Task: estimate the r2SCAN+rVV10 result for rock salt Al0.75Sc0.25N with Mg on 4.17% of the cation sites and Zr on 4.17% of the cation sites (stress-free, one quasi-random Al32Sc12Zr2Mg2N48 cell) (remark: this method missed its lab check).
Answer: energy relative to the wurtzite phase 125.4 meV per formula unit